First-principles data

Task: estimate the Stillinger-Weber (force field) result for Zn$_{3}$CdS$_{3}$Te (R3m, #160) (remark: without LO-TO splitting).
Answer: maximum zone-center phonon frequency (no LO-TO splitting) 435 cm-1

Task: estimate the MACE-MPA-0 (machine-learned potential) result for La$_{2}$Mg$_{2}$Sb$_{2}$N (I4/mmm, #139) (remark: without LO-TO splitting).
Answer: maximum zone-center phonon frequency (no LO-TO splitting) 377 cm-1